r²SCAN+rVV10 run on RbHgCl3 (space group C2/m) finished: electron effective mass along an axis tilted 11 degrees from [10−1] = 0.45 m0, conduction-band effective mass along b = 0.62 m0, electron effective mass me* at 30° from the (001) normal = 0.73 m0